DFT results

amorphous form of Ga2O3, Ga atom (neighbours O at 1.82, 1.85, 1.85 and 1.91 Å; nearest metal Ga at 2.87 Å; 2.93 Å from the defect) at an O vacancy (charge +2; the missing O was bonded to 2 Ga; nearest metals Ga at 2.5 Å, Ga at 2.9 Å, Ga at 3.2 Å, Ga at 3.4 Å and Ga at 3.6 Å) by LAK ΔSCF on r2SCAN geometries (remark: not checked against measurements; a learned potential made the glass; includes a lasting rearrangement of the glass; without the cell's charged background, about 0.2 eV higher per unit of positive charge) -> ΔBE(Ga 2p) relative to the Ga mean in the defect-free film 0.71 eV